Crystal  Space group  Functional  Bulk modulus B [GPa]
cubic Fe4CoMnO8  F-43m, cubic  SevenNet-0 (machine-learned potential)  95
cubic InZr3N4  Pm-3m, cubic  PBE  208